At the r²SCAN+U level, SrU(BO3)2 [R-3] shows an energy offset ΔE to the next same-spin valence band of 0.11 eV and an energy separation between the spin-up and spin-down valence-band maxima of 2.04 eV. At the r²SCAN+rVV10 level, LiNpBr5 [C2/c] shows an energy offset ΔE to the next same-spin valence band of 0.01 eV. At the r²SCAN level, CuNb2O6 [C2/m] shows an energy offset ΔE to the next same-spin valence band of 0.33 eV. According to r²SCAN+U, cubic double perovskite CoFeLa$_{2}$O$_{6}$ has an energy offset ΔE to the next same-spin valence band of 0.00 eV. At the r²SCAN+U level, tetragonal Mg$_{6}$MnO$_{8}$Zn [P4/mmm, no. 123] shows an energy offset ΔE to the next same-spin valence band of 0.00 eV. According to r²SCAN+U, orthorhombic Ba$_{2}$Fe$_{4}$O$_{11}$Sm$_{2}$ [Cmmm, no. 65] has an energy offset ΔE to the next same-spin valence band of 0.00 eV. At the r²SCAN level, orthorhombic CuGdSSe$_{2}$Sr [Cmcm, no. 63] shows an energy offset ΔE to the next same-spin valence band of 0.00 eV. According to r²SCAN+U, NaFe2F6 [P42nm] has an energy offset ΔE to the next same-spin valence band of 0.00 eV and an energy separation between the spin-up and spin-down valence-band maxima of 1.92 eV. At the r²SCAN level, pyrochlore Gd$_{2}$O$_{7}$Sn$_{2}$ shows an energy offset ΔE to the next same-spin valence band of 0.00 eV. At the r²SCAN+rVV10 level, orthorhombic Cs$_{2}$MnSe$_{4}$V [Fddd, no. 70] shows an energy offset ΔE to the next same-spin valence band of 0.00 eV. According to r²SCAN+U, rhombohedral BiFeIn$_{2}$O$_{6}$ [R3, no. 146] has an energy offset ΔE to the next same-spin valence band of 0.10 eV. At the r²SCAN+rVV10 level, Ba4InTe5 [I4] shows an energy offset ΔE to the next same-spin valence band of 0.68 eV. According to r²SCAN+rVV10, RbCeTe4 [P4/nbm] has an energy offset ΔE to the next same-spin valence band of 0.00 eV. At the r²SCAN level, monoclinic AgLiPuS$_{3}$ [P2$_{1}$/m, no. 11] shows an energy offset ΔE to the next same-spin valence band of 0.02 eV. At the r²SCAN+U level, monoclinic Rb$_{2}$KUCl$_{6}$ [C2/m] shows an energy offset ΔE to the next same-spin valence band of 0.00 eV. At the r²SCAN+U level, orthorhombic GeNiO$_{4}$Zn [Cmcm, no. 63] shows an energy offset ΔE to the next same-spin valence band of 0.10 eV. According to r²SCAN+U, monoclinic AlCuFeO$_{4}$ [P2$_{1}$, no. 4] has an energy offset ΔE to the next same-spin valence band of 0.00 eV. At the r²SCAN level, triclinic Cu$_{3}$La$_{7}$O$_{16}$SrZn [P1, no. 1] shows an energy offset ΔE to the next same-spin valence band of 0.01 eV. According to r²SCAN, trigonal F$_{6}$Rb$_{2}$Tc [P$\bar{3}$m1, no. 164] has an energy offset ΔE to the next same-spin valence band of 0.00 eV. At the r²SCAN+rVV10 level, LiBiNpS4 [Imma, No. 74] shows an energy offset ΔE to the next same-spin valence band of 0.36 eV. At the r²SCAN level, monoclinic CrGa$_{2}$InSe$_{6}$ [C2/c, no. 15] shows an energy offset ΔE to the next same-spin valence band of 0.01 eV. At the r²SCAN+U level, Tutton salt Tl$_{2}$Mn(SeO$_{4}$)$_{2}$·6H$_{2}$O shows an energy offset ΔE to the next same-spin valence band of 0.00 eV and an energy separation between the spin-up and spin-down valence-band maxima of 1.30 eV. At the r²SCAN+U+rVV10 level, trigonal AgBr$_{6}$MnNa [P312, no. 149] shows an energy offset ΔE to the next same-spin valence band of 0.00 eV. According to r²SCAN+rVV10, triclinic Cl$_{8}$Ge$_{2}$PuRb [P$\bar{1}$, no. 2] has an energy offset ΔE to the next same-spin valence band of 0.19 eV and an energy separation between the spin-up and spin-down valence-band maxima of 1.35 eV.